DFT results

| compound | case | theory | remark | core-level Co 2p3/2 binding-energy shift (relative to Co bonded to 7 C in gaseous CoCp(CO)2, after adding the adsorbate-free surface's work function) [eV] | initial-state part of the Co 2p3/2 shift (relative to Co bonded to 7 C in gaseous CoCp(CO)2, after adding the adsorbate-free surface's work function) [eV] | final-state (screening) part of the Co 2p3/2 shift (relative to Co bonded to 7 C in gaseous CoCp(CO)2, after adding the adsorbate-free surface's work function) [eV] |
|---|---|---|---|---|---|---|
| bare Pt(111) slab | Co atom (in C6H5CoO; bonded to 6 C, and to 2 Pt of the surface) of the adsorbed product of the step CoCp(CO)2 → Co(C5H5)(CO)* + CO*, at a coverage of 0.94/nm² | r²SCAN ΔSCF on r²SCAN+rVV10 geometries | not checked against measurements; not fully relaxed in its magnetic state; the product may have lower forms; less sure for a transition metal in a compound | -2.06 | 1.34 | -3.40 |